First-principles data

We ran HSE06 on r2SCAN+rVV10 geometries on rock-salt AlN doped with 8.33 at.% Sc (cation basis) (stress-free, Al44Sc4N48 SQS supercell, one configuration) (remark: not checked against measurements) and found that its VBM relative to wurtzite, aligned at the anions is 0.99 eV and its conduction band edge position relative to the wurtzite conduction band edge, aligned at the anions is -0.46 eV. We ran rev-vdW-DF2 on the band of the antisymmetric N-C stretch of CH3 bonded to N (mixed with the rock of CH3 bonded to C; rock of CH3 bonded to N; one mode per cell) at the reacting site after the step O-H* + Mo(NtBu)2(NMe2)2 → O-Mo(NtBu)2(NMe2)* + HNMe2 on α-cristobalite SiO2(101) with 4.9 single silanols per nm² (1.6 nm² cell) (remark: the product may have lower forms) and found that its average bond length for the stretching mode is 1.458 Å. We ran LAK on L21 Cu2ScAl (remark: not checked against measurements) and found that its G/A (ballistic) across (001) is 0.548 ×10¹⁵ S/m², its G/A (ballistic) across (110) is 0.573 ×10¹⁵ S/m², its G/A (ballistic) across (111) is 0.611 ×10¹⁵ S/m² and its average Sharvin conductance per unit area over all plane orientations is 0.582 ×10¹⁵ S/m². When the sublimation 1/2 Ga2(C8H15N2)2(Et)4(s) → GaC12H25N2(g) (C8H15N2 has SMILES CCC(C)N=C1CCC[N-]1) (molecular crystal, P21/c symmetry, primitive-cell Z = 2, hypothetical structure with the Al analogue as template) is calculated with rev-vdW-DF2 (remark: this method missed its lab check on differences between like compounds), the zero-point energy contribution to the sublimation enthalpy is -6.3 kJ/mol. When Al incorporated on the Zn sublattice (Al_Zn) in ZnInGaO4 (R3m) (modeled as ordered, q = +1 defects at 1E20/cm³, 300 K, single-mode relaxation-time approximation, no phonon scattering by electrons or holes) is calculated with PBEsol (partly with r2SCAN force constants) + T-matrix and Boltzmann transport (remark: the same calculation in r2SCAN missed its lab check on dopants that give free carriers; the defect's scattering is probably a little low; the real, disordered material conducts heat much less well), the phonon frequency at 50% cumulative lattice thermal conductivity is 1.6 THz and the phonon mean-free-path threshold below which 50% of heat conduction occurs is 220 nm. We ran transition-state theory on r2SCAN+rVV10 on the reaction Mo(NMe2)4 → Mo(NMe2)3* + NMe2* (Mo(NMe2)4 = tetrakis(dimethylamido)molybdenum) at a full inhibitor layer of acetylacetone (enol) (bound by Hacac → C5H7O2* + ½ H2; 3.3 per nm²) on Mo (110), bare (10 Pa gas pressure, 1.54 nm² cell) (remark: not checked against measurements; from a constrained structure, not a true saddle; the inhibitors move aside, over an unknown barrier; with estimated vibrations) and found that its log10(A / s⁻¹) for the reaction from the adsorbed state at 250 °C is 9.4 and its log10 of the first-order rate constant for reaction of the adsorbed species, in s⁻¹, at 250 °C is -38.2. When Sr and Hf co-doped wurtzite AlN (25% and 25% of cation sites, respectively) (stress-free, Al24Sr12Hf12N48 SQS supercell, one configuration) is calculated with DFT (PBEsol) (remark: the same calculation in HSE06 missed its lab check), the calculated band gap Eg (counting any defect levels) is 1.4 eV. When Ni on Al's site in alpha-Al2O3 (R-3c) is calculated with DD-RSH-CAM (remark: this charge state isn't settled), the nearest-neighbour Ni–O distance, charge state -2 is 1.98 Å and the magnitude of the Ni displacement from its lattice site for defect charge -2 is 0.29 Å. We ran transition-state theory on r2SCAN+rVV10 on (cyclopentadienyl)tris(dimethylamido)hafnium adsorbed on a full inhibitor layer of CF3COOH (bound by CF3COOH → C2O2F3* + ½ H2; 6.1 per nm²) on Cu (111), bare (surface cell area 1.48 nm²) (remark: not checked against measurements; the adsorbed precursor is ionized, so this holds only at about one per cell; with estimated vibrations) and found that its Arrhenius E_des for intact molecular desorption at 250 °C is 0.93 eV, its log10 of the prefactor of molecular desorption in s⁻¹ at 250 °C is 19.1, its log10 of the molecular desorption rate constant in s⁻¹ at 150 °C is 8.0, its log10 of the molecular desorption rate constant in s⁻¹ at 250 °C is 10.2 and its log10 of the molecular desorption rate constant in s⁻¹ at 350 °C is 11.6. When the wet-etch step in which HCl in water breaks the In-O bond of the In2O3 cluster model In(OH)F(H2O)-OIn(OH)2(H2O) (route starting with metal binding of the new group, in 1 M pre-associated etchant with 3 extra explicit solvent waters) is calculated with ωB97M-V/C-PCM//B3LYP-D4 (remark: this method missed its lab check; includes the metal's uptake of water; the metal may hold too few waters; forms with a further bridge, which can be much lower, were left out), the ΔG(separated reactants → reactant complex) at 25 °C is -118.8 kJ/mol, the Gibbs free energy change at 25 °C from the separated reactants to transition state 1 (In-Cl bond-forming step) is -71.5 kJ/mol, the Gibbs free energy of the intermediate (bond intact, new non-water ligand on the metal) relative to the separated reactants at 25 °C is -145.0 kJ/mol, the Gibbs free energy change ΔG on going from the separated reactants to the second TS (In–O scission) at 25 °C is -95.7 kJ/mol and the ΔG of the product complex vs. separated reactants (25 °C) is -84.5 kJ/mol. When the sublimation Al2(C6H12NO)2(Me)4(s) → Al2(C6H12NO)2(Me)4(g) (C6H12NO has SMILES CC([O-])=NC(C)(C)C) (molecular crystal, space group C2) is calculated with r2SCAN+rVV10//rev-vdW-DF2 (remark: the same calculation in rev-vdW-DF2 missed its lab check on differences between like compounds), the E_sub (no ZPE or thermal corrections) is 140.0 kJ/mol and the molar sublimation enthalpy Δ_subH_m(298 K) is 134.4 kJ/mol. We ran B2GP-PLYP-D3(BJ)//ωB97X-D3(BJ) on e + SiH2FI → H + SiHFI+ + 2e (dissociative ionization, gas phase) (remark: not checked against measurements) and found that its thermodynamic threshold energy at 0 K is 11.46 eV.